Simulation summary

Within r2SCAN meta-GGA, BaSc2In2O (space group P4/mmm) is found to have a rigidity modulus of 32 GPa and an elastic modulus of 83 GPa.